Simulation summary

crystal	symmetry	case	method	remark	result
α-Al$_2$O$_3$(0001)-supported Mo_4 cluster (bare support)	-	unreacted with the surface	DFT (PBEsol)	the same calculation in r2SCAN+rVV10 missed its lab check; the flat form isn't level	energy of the heaped or upright form less the flat-lying form 0.02 eV
gaseous IrCl3	-	name: iridium trichloride	binary-encounter-Bethe (BEB) theory on Hartree-Fock orbitals with an ωB97M-V threshold	not checked against measurements; Hartree-Fock's electronic state may differ from DFT's	total electron-impact ionization cross section at 70 eV 13.4 Å²; total electron-impact ionization cross section at 100 eV 13.1 Å²; total electron-impact ionization cross section at 200 eV 10.4 Å²; total electron-impact ionization cross section at 500 eV 6.15 Å²; total electron-impact ionization cross section at 1000 eV 3.73 Å²
the gas-phase reaction Ga(NiPr2)3 → GaH(NiPr2)2 + iPrN=CMe2	-	-	transition-state theory on ωB97M-V//PBE0-D3(BJ)	not checked against measurements	log10 of the high-pressure rate constant in s⁻¹ (200 °C) -4.4; log10 of the high-pressure rate constant in s⁻¹ (300 °C) -1.4; log10 of the high-pressure rate constant in s⁻¹ (400 °C) 0.7
β-trisilicon tetranitride	-	O$_\text{N}$ center, 3-fold Si-coordinated N site, mean distance 1.74 Å, total magnetic moment 1 μB for q = -2 and 0 μB for q = -3, metastable configuration for q = -3	HSE06 hybrid DFT	it has rearranged away from the named sites; one charge is never the lowest (negative U); such values missed their lab check	relaxation energy (charge -2, from the geometry of charge -3) 1.11 eV; Huang Rhys factor (charge -2, from the geometry of charge -3) 21; effective phonon energy (charge -2, along the -2/-3 configuration coordinate) 48 meV; relaxation energy (charge -3, from the geometry of charge -2) 1.13 eV; Huang Rhys factor (charge -3, from the geometry of charge -2) 18; effective phonon energy (charge -3, along the -2/-3 configuration coordinate) 55 meV
CsCl-structured NiAl(110) dosed with 6.5 N atoms per nm² at random positions and annealed	-	2-sample average, 93 Å² lateral cell	LAK + Boltzmann transport	the same calculation in r2SCAN missed its lab check on pure metals; some of the deposited atoms didn't stay	diffuseness 1 - p of electron scattering (share of drift momentum lost, 0 if specular) 0.887; added resistivity times thickness per surface of a thick film (averaged over current directions) 12.34 μΩ cm nm; added resistivity times thickness per surface of a thick film (current along [001]) 9.18 μΩ cm nm; added resistivity times thickness per surface of a thick film (current along [1-10]) 15.50 μΩ cm nm
zinc-blende CdS	F-43m	Co on Cd's site, with the pure elements as reservoirs	HSE06 hybrid DFT	a hybrid suits this metal reservoir poorly; not checked against measurements	formation energy with Fermi level in mid gap -0.22 eV; most stable charge with Fermi level in mid gap 0.00 e; formation energy with Fermi level at valence band top (charge 0) -0.22 eV
gas-phase reaction Hf(MeCp)2Me(OMe) → Hf(MeCp)Me(OMe) + MeCp	-	-	PBE0-D3(BJ)	not checked against measurements	bond dissociation enthalpy at 298 K 377.5 kJ/mol; reaction entropy at 298 K and 1 bar 240 J/(mol K)
gas-phase dissociative electron attachment e⁻ + GaH2(OiPr) → GaH(OiPr)⁻ + H	-	-	B2GP-PLYP-D3(BJ)//ωB97X-D3(BJ)	not checked against measurements	thermochemical threshold energy at 0 K 1.81 eV
w-AlN:Y with Y at 25% of cation sites	-	fully relaxed, single Al$_{36}$Y$_{12}$N$_{48}$ SQS	HSE06 hybrid DFT	-	static permittivity perpendicular to c (at fixed strain) 9.64; static permittivity along c (at fixed strain) 12.49
ZrSi (zirconium monosilicide)	No. 63	V$_\text{Zr}$ center	PBEsol + dilute-defect thermodynamics with r2SCAN vibrations	the same calculation in r2SCAN missed its lab check on diffusion in compounds	log10 of the equilibrium concentration per lattice site at 400 °C (stoichiometric crystal) -17.7; log10 of the equilibrium concentration per lattice site at 400 °C (0.2 at.% excess Si) -9.0; log10 of the equilibrium concentration per lattice site at 400 °C (0.2 at.% excess Zr) -33.1
α-cristobalite SiO$_2$(101) surface with a single-silanol density of 4.9 nm⁻²	-	reaction O-AlMe2* + N2H4 → O-AlMe(NHNH2)* + CH4 (co-reactant's ligand exchange; following O-H* + AlMe3 → O-AlMe2* + CH4; the grafted Al is bonded to one O and one OH of the surface), A = 1.63 nm² per surface cell	ωB97M-V//r2SCAN+rVV10	not checked against measurements	adsorption energy before reaction (negative if bound) -1.08 eV; reaction energy (from the separated reactants to the separated products, at the best site found) -1.40 eV; reaction energy (from the separated reactants to the adsorbed products, before desorption) -0.64 eV
Ru	P63/mmc	free-standing 1.71 nm thick (0001) film, 8 atomic layers, 300 K, current along [11-20]	r2SCAN meta-GGA	not checked against measurements	ballistic conductance per width 33.3 G₀/nm; ballistic conductance per cross-sectional area 1.51 ×10¹⁵ S/m²; ratio to the bulk's ballistic conductance per area 1.04; ratio to the bulk's conductivity (at the same constant relaxation time) 0.893
the aqueous cleavage of the Si-O bond of Si(OH)2F-OSiH3 (a cluster model of SiO2) by NH3	-	3 further explicit waters, etchant at 1 mol/L, an alternative to the lowest path found, associative path	ωB97M-V/SMD//B3LYP-D4	this method missed its lab check	Gibbs energy barrier at 25 °C (largest rise from the reactants or any minimum reached first) 104.9 kJ/mol
the gas-phase reaction Ta(CH3)3Cl2 → Ta(CH3)3Cl + Cl	-	-	PBE0-D3(BJ)	not checked against measurements	reaction enthalpy at 298 K 421.8 kJ/mol; reaction entropy at 298 K and 1 bar 161 J/(mol K)
gaseous Ru(CO)3(N2)	-	name: tricarbonyl(dinitrogen)ruthenium	ωB97X-D3(BJ)	-	zero-point energy 0.900 eV
elementary step CH$_3$OH* + F* → CH$_3$O* + HF* on Mo(321)	-	-	rev-vdW-DF2	this method missed its lab check	activation barrier from the separately adsorbed reactants 0.75 eV
zinc blende gallium monoarsenide	No. 216	V$_\text{As}$ center, charge +2, spin 1/2, about C3v symmetry, nucleus: Ga with 4 As at 2.45 to 2.46 Å, 7.83 Å from the atom with the most spin, mean of 6 alike	r2SCAN on HSE06 geometries	this charge is never the stable one	net spin on the atom (in its Voronoi cell) 0.002 electrons
gas-phase ion-pair formation e⁻ + BCl3(SMe2) → BCl3⁻ + Me2S⁺ + e⁻	-	-	PBE0-D3(BJ)//ωB97X-D3(BJ)	not checked against measurements	thermochemical threshold energy at 0 K 8.60 eV
wurtzite aluminium nitride	-	Gd$_\text{Al}$ center, neutral, defect concentration 1 × 10²⁰ cm⁻³	r2SCAN + T-matrix and Boltzmann transport	this method missed its lab check	lattice thermal conductivity at 300 K (perpendicular to c) 112 W/(m K); lattice thermal conductivity at 300 K (along c) 116 W/(m K)
perovskite phase of PbZrO$_3$	-	equilibrium R3c lattice, pseudocubic axes a, b, c from shortest to longest	DFT (PBEsol)	not checked against measurements	mean bond angle at the anions that join octahedra 159.9 degrees; largest deviation of a cell angle from 90° 0.3 degrees
a-Si$_2$N$_2$O (1.7 NH$_2$ nm⁻², 3.4 OH nm⁻², 3.4 NH nm⁻²)	-	etch step (*NH)2(*O)Si(OH) + HCl(g) → (*NH)(*O)SiCl(OH) + *NH2 (HCl breaking the Si-N back bond), Si site with initial bond lengths Si-O 1.62, 1.66 Å and Si-N 1.70, 1.73 Å, breaking the 1.73 Å bond, 1.18 nm² cell	HSE06-D3(BJ)//r2SCAN+rVV10	r2SCAN+rVV10 missed its lab check on barriers; a higher saddle may lie on the way; a proton is already shared or passed in the adsorbed state; its edge-sharing tetrahedra may be unusually reactive; one patch of a glass that a learned potential made; one site of one small amorphous model; the saddle covers only a later part of the step; the surface is metastable, as it has a lower form	activation barrier (from the adsorbed state) 0.89 eV
reaction TiCpCl3* + H* → TiCl3* + CpH* on N/Ti-terminated TiN(100)	-	-	optB88-vdW//rev-vdW-DF2	the same calculation in rev-vdW-DF2 missed its lab check; the saddle is only one stage's, and another may be higher; a lower minimum lies just before the saddle; DFT didn't follow the whole path	activation barrier from the separately adsorbed reactants 0.16 eV
Al (aluminium)	No. 225	uniaxial tension along [100] superimposed on a constant hydrostatic tensile stress of 2 GPa, other stress components relaxed, stress and strain relative to the hydrostatic state	DFT (PBEsol)	past the first instability in r2SCAN	true tensile stress (at 20% tensile strain) 9.32 GPa; true tensile stress (at 22.5% tensile strain) 10.0 GPa; true tensile stress (at 25% tensile strain) 10.6 GPa; true tensile stress (at 27.5% tensile strain) 11.0 GPa; true tensile stress (at 30% tensile strain) 11.3 GPa; true tensile stress (at 32.5% tensile strain) 11.4 GPa
the reaction CH3CH2CH2* → CH3CHCH2* + H* on Si-terminated PtSi(011) (axes b < a < c)	-	-	RPBE//rev-vdW-DF2	not checked against measurements	reaction energy (each species adsorbed separately) -0.08 eV
amorphous Ga-Zn oxide (Ga:Zn = 5:1)	-	metal with a share of the trapped electrons at interstitial H (charge -1; with two electrons trapped on metals)	r2SCAN meta-GGA	such values missed their lab check; a learned potential made the glass; some sites may ionize in a larger cell; some sites include a lasting rearrangement of the glass; most sites are probably less stable than at charge +1	size of the quadrupole coupling C_Q of ⁷¹Ga (mean over 12 sites where that is Ga) 28.8 MHz; size of the quadrupole coupling C_Q of ⁷¹Ga (lowest of 12 sites where that is Ga) 18.3 MHz; size of the quadrupole coupling C_Q of ⁷¹Ga (highest of 12 sites where that is Ga) 38.2 MHz; scatter (1σ) of the size of the quadrupole coupling C_Q of ⁷¹Ga (over 12 sites where that is Ga) 5.7 MHz
substitutional Cu on the Ti site in amorphous Ti$_{42}$Si$_8$N$_{50}$	-	sample mean, one value per site	r2SCAN meta-GGA	a learned potential made the glass	Bader charge of Cu 0.51 e; Bader volume of Cu 12.5 Å³; magnetic moment of Cu 0.0 μB; distance from Cu to its nearest atom 1.93 Å
gas-phase reaction ZrF3(OH) → ZrF3 + OH	-	-	a collision-limit estimate on ωB97M(2)//PBE0-D3(BJ)	not checked against measurements	log10 of an upper bound on the high-pressure rate constant in s⁻¹ (200 °C) -42.0; log10 of an upper bound on the high-pressure rate constant in s⁻¹ (300 °C) -31.7; log10 of an upper bound on the high-pressure rate constant in s⁻¹ (400 °C) -24.5
titanium-doped ZrO$_2$ in the polar Pca2_1 phase, Ti on 6.25% of cation sites	-	(111) film, +2% biaxial strain, one Zr$_{30}$Ti$_2$O$_{64}$ SQS, lowest-barrier unconstrained switching path found, 32 f.u.	r2SCAN+rVV10	not checked against measurements	switching barrier 13.7 meV per formula unit
Cu (copper)	No. 225	decohesion at a (111) layer of sulfur atoms substituting for copper, 1 S per 4 primitive in-plane unit cells (planar density 4.52 × 10¹⁴ cm⁻²), electrically neutral cell, cleaved between layers initially 2.06 Å apart, S on the relaxed fracture surface	r2SCAN meta-GGA	-	work function (of the face with S) 4.67 eV
thermal ALD of Mo3Si on Si-terminated Mo3Si(110) from Mo((CH3)3CN)2(N(CH3)2)2, then SiH3N(CH3)2	-	doses: 10 Pa for 2 s then 100 Pa for 10 s, with 5 s purges	a mean-field microkinetic model on r2SCAN+rVV10//rev-vdW-DF2 (worse than guessing on published processes)	this model missed its lab check; growth from the precursor alone may be false; the model has no sink for the precursor's carbon, so any that stays limits growth; saturation is unsure, as dense layers rebuild the surface; no growth of Mo3Si, with solid Si3N4 favoured; that may be false, as this functional puts deposition too far uphill	net Mo growth per cycle (200 °C) 0.00 atoms/nm²; net Si growth per cycle (200 °C) 0.00 atoms/nm²
Si (elemental silicon)	No. 227	ordered alloy formed by replacing 1 out of every 16 Si atoms with Pb, F$\bar{4}$3m Si$_{15}$Pb simulation cell, zero net charge	RPBE	-	mean lattice constant a (of the host's cell) 5.591 Å
amorphous In-Ga-Zn oxide (In:Ga:Zn = 1:2:1)	-	O atom (bonded to 1 In, 1 Ga and 2 Zn; 3.17 Å from the defect) at an O vacancy holding two H (charge 0; as two H on metals; the missing O was bonded to 1 In, 2 Ga and 1 Zn; nearest metals Zn at 1.9 Å, Ga at 2.0 Å, In at 2.2 Å, Ga at 3.0 Å and Ga at 3.2 Å)	LAK on r2SCAN geometries	such values missed their lab check; a learned potential made the glass; includes a lasting rearrangement of the glass	quadrupole coupling C_Q of ¹⁷O 2.63 MHz